r2SCAN gives Rb2H2S [C2/c, No. 15] an E_f of -0.7 eV atom⁻¹.